First-principles data

1. monoclinic Sc₅InN₆ (C2/m): PBEsol bulk modulus B 207 GPa
2. wurtzite AlSb (P63mc), (10-10) surface, 15.1 Å film: HSE06@PBE electron affinity 3.62 eV; vs experimental value: AlSb (cubic, F-43m): electron affinity = 3.6 eV
3. AgCuAl2 (R3m), (11-20) surface, 7.2 Å film: r2SCAN theoretical Eg 0.00 eV
4. tetragonal Hf₄Sn₂SiGeO₁₆ (P4̄m2): MACE-MPA-0 (machine-learned potential) frequency of the highest optical mode at Γ in the computed cell 939.5 cm-1
5. orthorhombic InGaAlP₃(010) surface (Imm2), 4.0 Å thick film: optB88-vdW valence band maximum below the vacuum level 5.57 eV
6. ScBiO3 (R3c): PBE unit-cell edge length a 5.783 Å, length of lattice vector c 14.62 Å, crystallographic density Dx 7.103 g/cm3, mean distance to the closest neighbouring atom 2.120 Å, average nearest-neighbor distance around Sc (CN = 6) 2.146 Å
7. trigonal Ga₅AlN₆(101̄0) surface (P31m), 4.8 Å thick film: PBE surface energy per unit area 1.74 J m⁻²
8. tetragonal Sn₂Si₃Ge₅ (I4̄m2), Al atom occupying a Si lattice site (Al_Si) (site 2 of 2), sublattice concentration 1/9: MACE-MPA-0 (machine-learned potential) energy of substitution -0.10 eV
9. monoclinic PbPSe₃ (P2₁/c), I atom occupying a Se lattice site (I_Se) (site 1 of 3), sublattice concentration 1/24: WC M_tot per cell 1 Bohr magnetons, maximum atom-resolved spin moment 0.281 Bohr magnetons
10. trigonal Ga₂AlP₃ (P3m1): PBE theoretical Eg 1.59 eV
11. 24H-CdI2 (P3m1), sheet, 2 layers: PBE+D3(BJ) electron effective mass 0.46 mₑ
12. orthorhombic ZrSnS₄(110) surface (Imma), 5.1 Å thick film: PBEsol mean distance to the closest neighbouring atom 2.400 Å, slab thickness between the outermost nuclei 3.515 Å, minimum distance between any two atoms 2.364 Å
13. monoclinic WMoSe₂Te₂ (Pm), two-dimensional crystal, 2-layer stack: PBE0@PBE (remark: doubtful) valence band maximum below the vacuum level 5.39 eV
14. monoclinic Ta₃Hf₂C₅ (Cm): LAK electronic DOS in a window of about ±0.4 eV centered on the Fermi energy 0.520 states/eV per atom
15. tetragonal NbAs (I4₁md): PBE formation enthalpy -0.67 eV per atom
16. monoclinic ScZnAlO₄ (Cm): SevenNet-l3i5 (machine-learned potential) atomic volume 11.7 Å^3/atom
17. W3S5Se (Cm), sheet, 1 layer: PET-MAD-S 1.6+D3(BJ) (machine-learned potential) cleaving energy 0.49 J m⁻²
18. GaAlN2 (Pmn21): HSE06@PBE theoretical Eg 4.28 eV
19. monoclinic WMoS₂Se₂ (Pm), Sb atom occupying a Mo lattice site (Sb_Mo) (site 2 of 2), sublattice concentration 1/4: HSE03 (remark: doubtful: the step to a band edge, which was taken from another method's bands, may not hold here) theoretical highest occupied to lowest unoccupied eigenvalue gap 0.000 eV
20. tetragonal LiRh₂Si₂ (P4/mbm), Ge atom occupying a Si lattice site (Ge_Si), sublattice concentration 1/12: r²SCAN+SOC (remark: doubtful: it includes the strain energy of another functional's geometry) energy of substitution 0.71 eV
21. tetragonal CaBGeP(100) surface (P4/nmm), 4.0 Å thick film: LDA (remark: doubtful) electronic DOS in a window of about ±0.2 eV centered on the Fermi energy 0.258 states/eV per atom
22. rhombohedral InGaSb₂ (R3m), Pb atom occupying a Ga lattice site (Pb_Ga) (site 1 of 2), with 12.5% lead: PBE unit-cell edge length a 4.587 Å, length of lattice vector c 44.88 Å, average distance from the dopant site to its 4 nearest neighbors 2.977 Å, lattice volume change on a per-atom basis 2.451 %
23. monoclinic In₃GaSb₄ (Pm): BLYP (remark: doubtful: it includes the strain energy of another functional's geometry) formation enthalpy -0.15 eV per atom
24. zinc blende SnC(110) surface, H-capped slab of thickness 9.0 Å: PBE surface energy γ relative to the bulk crystal and gas-phase H₂ -0.236 J m⁻²
25. Mg3SSe2 (P3m1), (11-20) surface, 4.1 Å film: r2SCAN valence band maximum below the vacuum level 6.36 eV
26. monoclinic Cs₄Pb₄BrCl₁₁ (Pm): PBEsol atomic volume 32.7 Å^3/atom
27. rhombohedral TaCu(112̄0) surface (R3̄m), 9.7 Å thick film: RPBE workfunction 3.58 eV
28. rhombohedral RhCo(101̄1) surface (R3̄m), 9.0 Å thick film: PBEsol workfunction 4.89 eV
29. L12 Co₃Pt: MEAM (force field) atomic volume 12.6 Å^3/atom
30. β-Si3N4 (P63/m): PBE0@PBE theoretical minimum direct band gap 6.744 eV; vs experimental value: Si3N4 (c (cubic), Fd-3m): band gap = 4.8 eV
31. monoclinic SnGe₂SeTe₂ (Cm), neutral Ge-on-Sn antisite (Ge_Sn), 24-atom supercell, referenced to the pure elements: MACE-MPA-0 (machine-learned potential) defect formation enthalpy ΔHf 0.39 eV
32. 1T-SnSe₂, two-dimensional crystal, 2-layer stack: HSE06@PBE electron affinity 5.14 eV; vs experimental value: SnSe2 (P-3m1): electron affinity = 5.18 eV (n-type)